DFT results

We ran rVV10 on Y substituting for Ba in BaH5O3Cl [P4/nmm] (1 in 4) (remark: doubtful) and found that its total magnetization of the cell is 0.374 μB and its maximum site-projected spin moment is 0.146 μB. We ran SOGGA11 on a Cl-on-S substitution (site 6 of 7) in Ag4CdGe2S7 [Cc, No. 9] (1 in 14) and found that its total magnetization of the cell is 1 μB and its maximum site-projected spin moment is 0.216 μB. When a neutral Se-on-Pb antisite defect (site 2 of 7) in Pb7Se4Te3 [Cm, No. 8] (42-atom cell) is calculated with DFT (PBEsol), the total magnetization of the cell is 1.959 μB and the maximum site-projected spin moment is 0.536 μB. We ran r2SCAN+D3(BJ) on a Sb-on-P substitution in CsP2S7V [C2, No. 5] (1 in 6) and found that its total magnetization of the cell is 4 μB and its maximum site-projected spin moment is 1.803 μB. We ran PBEsol+SOC on a Ni-on-Zn substitution in ecandrewsite (zinc metatitanate) (1 in 8) and found that its total magnetization of the cell is 1.997 μB, its maximum site-projected spin moment is 1.508 μB and its maximum absolute m_orb over all atomic sites is 0.146 μB. When Cu substituting for Ca in scheelite-type CaMoO4 [I41/a] (1 in 4) is calculated with r2SCAN meta-GGA, the total magnetization of the cell is 1 μB and the maximum site-projected spin moment is 0.690 μB. When a neutral Te-on-Cd antisite in CdHg3Se3Te [R3m] (32-atom cell) is calculated with r2SCAN+D3(BJ) (remark: doubtful), the total magnetization of the cell is 0.250 μB and the maximum site-projected spin moment is 0.069 μB. When a neutral Te-on-Ta antisite defect in K3SeTaTe3 [R3m, No. 160] (32-atom cell) is calculated with TASK, the total magnetization of the cell is 1 μB and the maximum site-projected spin moment is 0.167 μB. We ran TASK on a Bi-on-Hg substitution in CdHgMg2Te4 [P3m1, No. 156] (1 in 4) (remark: doubtful: the moment doesn't fit the electron count, so bands are partly filled on this k-mesh) and found that its total magnetization of the cell is 0.854 μB and its maximum site-projected spin moment is 0.371 μB. When a Mn-on-Si substitution in CdCu2S4Si [Pmn21, No. 31] (1 in 4) is calculated with r2SCAN meta-GGA, the total magnetization of the cell is 3 μB and the maximum site-projected spin moment is 3.692 μB. We ran r2SCAN+D3(BJ)-ATM on an Ag-on-Cd substitution in CdMg2S4Zn [I-42m, No. 121] (1 in 5) and found that its total magnetization of the cell is 1 μB and its maximum site-projected spin moment is 0.224 μB. We ran r2SCAN meta-GGA on a neutral vacancy on the H sublattice (site 1 of 2) in BrH4ILi2O2 [Pmm2, No. 25] (40-atom cell) (remark: doubtful: the cell isn't fully relaxed) and found that its total magnetization of the cell is 0.999 μB and its maximum site-projected spin moment is 0.376 μB. We ran N12 on Nb substituting for Mg in MgSiO3 post-perovskite [Cmcm] (1 in 12) and found that its total magnetization of the cell is 1 μB and its maximum site-projected spin moment is 0.703 μB. We ran DFT (PBEsol) on a Ru-on-Ti substitution in barium titanate [Amm2, No. 38] (1 in 6) and found that its total magnetization of the cell is 2 μB and its maximum site-projected spin moment is 1.118 μB. When Fe substituting for Cr in BaCrS2 [P4/nmm] (1 in 8) is calculated with r2SCAN+rVV10, the total magnetization of the cell is 0.000 μB and the maximum site-projected spin moment is 3.384 μB. When a Hg-on-Al substitution (site 4 of 6) in Al6AsP3Sb2 [P3m1, No. 156] (1 in 18) is calculated with DFT (PBEsol) (remark: doubtful: the moment doesn't fit the electron count, so bands are partly filled on this k-mesh), the total magnetization of the cell is 0.640 μB and the maximum site-projected spin moment is 0.044 μB.